Computed values

An H atom (neighbours Zn at 1.61 Å (which has 3 O), Zn at 1.86 Å (4 O); nearest O at 2.46 and 2.51 Å) at an O vacancy holding one H (charge -1; as H on metal; the missing O was bonded to 2 In and 2 Zn; nearest metals In at 1.4 Å, In at 2.3 Å, Zn at 2.4 Å, Zn at 3.1 Å and Zn at 3.1 Å) in amorphous oxide with a metal composition of In:Ga:Zn = 2:1:3 was studied in r2SCAN (remark: such values missed their lab check, which had only other elements; a learned potential made the glass; it may ionize in a larger cell; metals trap two of the electrons, and in HSE06 such forms are almost never as stable as charge +1), where its quadrupole coupling C_Q of ²H equals 0.048 MHz and its field-gradient asymmetry η equals 0.64.
Ga_Si near the SiO2/Si3N4 interface (distance to interface 2 = 1.1 Å, in a-SiO2, nearest neighbors 1 × N, 3 × O) was studied in TASK (remark: one site in one model; one charge is only metastable; the same calculation in HSE06 missed its lab check), where its transition level above valence band of amorphous Si3N4 (0/-1) equals -0.41 eV.
Ca on Al's site next to Si on Al's site in α-Al2O3 [R-3c] (charge -2, atom: Si with 3 O at 1.67 to 1.74 Å, part of the defect) was studied in r2SCAN, where its Bader charge of Si (ground state) equals 1.75 e.
Within r2SCAN, an O atom (bonded to 1 Ga and 2 Zn at 1.82 to 1.96 Å) in amorphous oxide with a metal composition of In:Ga:Zn = 1:1:4 (defect-free quenched configuration #6) (remark: such values missed their lab check; a learned potential made the glass) is found to have a quadrupole coupling C_Q of ¹⁷O of 4.39 MHz and a field-gradient asymmetry η of 0.54.
Si on Al's site next to Ti on Al's site in wurtzite AlN [P63mc] (charge 0, spin 1, about C1 symmetry, nucleus: Al with 4 N at 1.85 to 1.91 Å, 2.95 Å from the atom with the most spin) was studied in HSE06 (remark: the isotropic part lacks core polarization), where its principal ²⁷Al hyperfine value (smallest in size) equals 7.24 MHz, its principal ²⁷Al hyperfine value (middle in size) equals 7.82 MHz and its principal ²⁷Al hyperfine value (largest in size) equals 8.75 MHz.
Within HSE06, S-decorated O vacancy near the interface of amorphous Al2O3 on amorphous InGaZnO4 (a-InGaZnO4 side of interface 2, d = 0.7 Å) (remark: one site in one model; a lower structure may be missing; the passivant doesn't stay bonded at the defect; includes a wider rearrangement of the stack; an unsure charge correction; its depth differs with its charge; not checked against measurements) is found to have a binding energy (positive if bound) relative to a free S atom (Fermi level at the VBM of amorphous InGaZnO4) of 12.53 eV and a binding energy (positive if bound) relative to a free S atom (Fermi level at mid-gap of amorphous InGaZnO4) of 7.28 eV.
Within PBEsol on HSE06 geometries, C on As's site next to a vacancy of As in zinc-blende GaAs [F-43m] (charge +1, spin 1/2, about Cs symmetry) (remark: this charge is never the stable one) is found to have a net spin on all the As atoms of 0.25 electrons, a net spin on all the C atoms of 0.00 electrons and a net spin on all the Ga atoms of 0.74 electrons.
Within r2SCAN, an added Ir atom in a-LaAlO3 (q = 0, ensemble mean over amorphous models, lowest-energy site in each) (remark: a learned potential made the glass) is found to have a Bader charge of Ir of -0.17 e and a net spin moment of 1 μB.